r²SCAN+D3(BJ) run on SnTaS2Te2 in P3m1 finished: volume = 25.4 Å³/atom
r²SCAN+D3(BJ) run on Ag2TeCl6 in R-3 finished: volume = 25.0 Å³/atom